Calculated properties

Compound; Space group; System; Theory; Remark; Result
Mn2NbSe6; C2/m, monoclinic; paired Mn-on-Nb and Nb-on-Mn antisites, charge: 0; r2SCAN+rVV10; -; antisite pair formation energy (nearby sites) 0.04 eV
double perovskite La2ZnPtO6; -; lanthanum vacancy defect, at the defect's most favorable μ limit; r2SCAN with HSE06 band edges; further charges may be stable; E_form (EF at midgap) 1.94 eV
Li4InAsO6; C2; F on O's site, site 4c at 0.22 0.01 0.73; r2SCAN with HSE06 band edges; -; "zero-phonon line for hole capture in charge state -1 3.39 eV; Franck–Condon shift for hole capture at charge -1 1.51 eV; average vibrational quantum for hole capture by a center of charge -1 59 meV; lower bound on the Huang–Rhys factor S for hole capture in charge state -1 25.6; classical barrier ΔEb for non-radiative hole capture in the -1 charge state 0.59 eV; emission peak energy for radiative hole capture in charge state -1 1.88 eV"
low quartz (SiO2); -; carbon–potassium defect pair (C_O–K_i); HSE06; -; "binding energy of the complex ((C_O–K_i)• formed from C_O× + K_i•, energy released on pairing) 0.22 eV; binding energy of the complex ((C_O–K_i)× formed from C_O′ + K_i•, energy released on pairing) 1.93 eV; binding energy of the complex ((C_O–K_i)′ formed from C_O′′ + K_i•, energy released on pairing) 3.41 eV"